First-principles data

monoclinic As1 Au1 F7 (space group No. 14) | r²SCAN+rVV10 shifted to the HSE06 gap | long-wavelength index of refraction 1.64 | electronic dielectric constant 2.69 | real part of the complex refractive index at 589 nm 1.75 | long-wavelength refractive-index anisotropy 0.368 | 589 nm birefringence 0.607 | direct absorption onset at α = 1 μm⁻¹ 2.88 eV